Computed values

DFT-r2SCAN predicts that Ca₇ZnHf₁₂O₃₂ [Cm] has a shear modulus of 47 GPa and a Young's modulus of 123 GPa.

DFT-r2SCAN gives CsNdZnSe₃ [Cmcm] a volume of 32.2 Å³ per atom.

DFT-r2SCAN predicts that Ca₃Pd₆Ga₂ [Im-3m] has a density of 6.94 g/cm³, an energy above competing phases of 18 meV/atom, a cohesive energy of 4.09 eV/atom and a states at Fermi level of 0.39 per eV per atom.

DFT-r2SCAN predicts that SrGaAsO [P6₃mc] (remark: no self-trapped carrier was found) has a hole self-trapping energy of 0.00 eV.

DFT-r2SCAN gives CeIr₂B(10-10) [P6₂22] a surface energy of 1.61 J/m².

r²SCAN+rVV10 gives the (10-14) surface of CdSb4Te7 [P-3m1] a surface energy of 0.40 J/m².

DFT-r2SCAN predicts that the (301) surface of TbMnO3 [Pnma] (remark: may be polar) has a surface energy of 1.34 J/m².

DFT-r2SCAN gives the (100) surface of Sc3CoC4 [Immm] a surface energy of 2.26 J/m².